First-principles data

* CaPu₂F₁₁ [Ibam]: r2SCAN+U abs(m_spin) on Pu (SOC) 2.96 μ_B, net spin magnetisation including spin-orbit coupling 6.68 μB per formula unit
* PbMgSnBr₆ [P4₂nm]: r2SCAN+rVV10 EFG tensor eigenvalue Vzz for Pb -5.57 ×10²¹ V/m², lead electric field gradient (EFG) asymmetry parameter 0.26, EFG tensor eigenvalue Vzz for Mg -0.21 ×10²¹ V/m², magnesium electric field gradient (EFG) asymmetry parameter 0.29, Mg quadrupolar coupling magnitude 0.999 MHz, frequency of the uppermost Mg NQR line 0.295 MHz